- rhombohedral Zn3In2Se6(11-20) surface [R3, No. 146]: r²SCAN surface energy 0.44 J/m²
- NdCu2Ge2 [I4/mmm]: r²SCAN (remark: 4f moments left out) net moment 0.00 μB per atom
- orthorhombic Pd2RhTe2 [Ibam, No. 72]: r²SCAN+rVV10 density 9.88 g/cm³, energy above competing phases -21 meV/atom, cohesive energy 4.34 eV/atom, states at Fermi level 0.33 per eV per atom
- Mg2Sn2AsP3 [C2]: r²SCAN+rVV10 lattice thermal conductivity along a at 300 K by the Boltzmann equation in r2SCAN 15.72 W/(m K), lattice thermal conductivity along b at 300 K by the Boltzmann equation in r2SCAN 12.76 W/(m K), lattice thermal conductivity along c at 300 K by the Boltzmann equation in r2SCAN 13.90 W/(m K), free path beyond which half of the heat is carried at 300 K by the Boltzmann equation in r2SCAN 214.9 nm, mean lattice thermal conductivity with one isotope of each element at 300 K by the Boltzmann equation in r2SCAN 14.78 W/(m K), share of the heat-carrying phonons' scattering that is by four-phonon collisions at 300 K by the Boltzmann equation in r2SCAN 8.0 %